DFT results

PBE gives the (10-10) surface of wurtzite carborundum (5.4 Å film, hydrogen-capped) a surface energy referenced to the bulk and molecular H2 of -0.046 J m-2.

PBE predicts that the (1 0 0) surface of Ge2Si (C2/m, no. 12) (18.0 Å film, hydrogen-capped) has a surface energy referenced to the bulk and molecular H2 of 0.262 J m-2.

PBE predicts that the (001) surface of diamond-cubic Ge (Fd-3m) (8.6 Å film, hydrogen-capped) has a surface energy referenced to the bulk and molecular H2 of 0.617 J m-2.

LDA gives the (1 1 1) surface of diamond cubic elemental silicon (Fd-3m, no. 227) (18.8 Å film, hydrogen-capped) a surface energy referenced to the bulk and molecular H2 of 0.017 J m-2.

PBE predicts that the (11-20) surface of 2H-SiGe (11.9 Å film, hydrogen-capped) has a surface energy referenced to the bulk and molecular H2 of 0.246 J m-2.

r2SCAN gives the (11-20) surface of Ge3Si (R3m, no. 160) (6.0 Å film, hydrogen-capped) a surface energy referenced to the bulk and molecular H2 of 0.281 J m-2.

r2SCAN gives the (0 1 0) surface of GeSi3 (Imm2, no. 44) (6.4 Å film, hydrogen-capped) (remark: doubtful: it includes the strain energy of another functional's geometry) a surface energy referenced to the bulk and molecular H2 of 0.215 J m-2.

PBEsol gives the (11-20) surface of Si3GeSn2 (P3m1, no. 156) (4.1 Å film, hydrogen-capped) a surface energy referenced to the bulk and molecular H2 of 0.246 J m-2.

r2SCAN+D3(BJ)-ATM gives the (10-10) surface of SnGe3 (P-3m1, no. 164) (3.6 Å film, hydrogen-capped) (remark: doubtful: it includes the strain energy of another functional's geometry) a surface energy referenced to the bulk and molecular H2 of 0.347 J m-2.

PBEsol gives the (11-20) surface of Ge5Sn (P3m1, no. 156) (4.1 Å film, hydrogen-capped) a surface energy referenced to the bulk and molecular H2 of 0.342 J m-2.

RPBE predicts that the (1 1 0) surface of zinc-blende SnGe (6.6 Å film, hydrogen-capped) (remark: doubtful: it includes the strain energy of another functional's geometry) has a surface energy referenced to the bulk and molecular H2 of 0.307 J m-2.

PET-MAD-S 1.6 (machine-learned potential) predicts that the (100) surface of SnSi5 (I-4m2) (5.9 Å film, hydrogen-capped) has a surface energy referenced to the bulk and molecular H2 of 0.260 J m-2.

PBE predicts that the (0 1 0) surface of Si3Ge2Sn (Imm2, no. 44) (8.1 Å film, hydrogen-capped) (remark: doubtful: it includes the strain energy of another functional's geometry) has a surface energy referenced to the bulk and molecular H2 of 0.206 J m-2.

PBE+D3(BJ) predicts that the (1 0 0) surface of SnGe2 (C2/m, no. 12) (12.6 Å film, hydrogen-capped) (remark: doubtful: it includes the strain energy of another functional's geometry) has a surface energy referenced to the bulk and molecular H2 of 0.628 J m-2.

PBEsol gives the (1 0 0) surface of SiGeC2 (P-4m2, no. 115) (7.9 Å film, hydrogen-capped) a surface energy referenced to the bulk and molecular H2 of -0.202 J m-2.

PBE predicts that the (110) surface of SnGeSi (C2/m) (7.9 Å film, hydrogen-capped) has a surface energy referenced to the bulk and molecular H2 of 0.420 J m-2.